Calculated properties

We ran r2SCAN+rVV10 on Y2SnAs [Cmcm] and found that its average interband contribution to Im(ε) in the 800–2500 nm range is 13.

We ran DFT (r2SCAN) on Ca2GaSi2 [C2/m] and found that its average interband contribution to Im(ε) in the 800–2500 nm range is 18.

We ran DFT (r2SCAN) on SrCo2P4 [I4/mmm] and found that its average interband contribution to Im(ε) in the 800–2500 nm range is 14.

We ran DFT (r2SCAN) on Ba2Ga3Al4Ge [P-4m2] and found that its average interband contribution to Im(ε) in the 800–2500 nm range is 23.

When ZrTiBi [Cmcm] is calculated with DFT (r2SCAN), the average interband contribution to Im(ε) in the 800–2500 nm range is 35.

We ran DFT (r2SCAN) on Ba2RhPt [Amm2] and found that its average interband contribution to Im(ε) in the 800–2500 nm range is 9.8.

When Ag5AuTe4 [C2/m] is calculated with r2SCAN+rVV10, the average interband contribution to Im(ε) in the 800–2500 nm range is 12.

When Pr2Ni7P4 [Pmn2_1] is calculated with DFT (r2SCAN), the average interband contribution to Im(ε) in the 800–2500 nm range is 37.

When Zr6IrZn [R-3] is calculated with DFT (r2SCAN), the average interband contribution to Im(ε) in the 800–2500 nm range is 53.

We ran DFT (r2SCAN) on LaCuGeN [P4/nmm] and found that its average interband contribution to Im(ε) in the 800–2500 nm range is 8.8.

When h-ZrRuP is calculated with DFT (r2SCAN), the average interband contribution to Im(ε) in the 800–2500 nm range is 30.

We ran DFT (r2SCAN) on Mn3Fe [Cmmm] and found that its average interband contribution to Im(ε) in the 800–2500 nm range is 37.